{"compound": "orthorhombic Sn8Pd4Ni4NbZr7", "space_group": "No. 44", "method": "r²SCAN", "ΔEf [eV per atom]": -0.73}
{"compound": "triclinic TcW7Lu15PbO48", "space_group": "No. 1", "method": "r2SCANh", "calculated energy band gap [eV]": 1.39}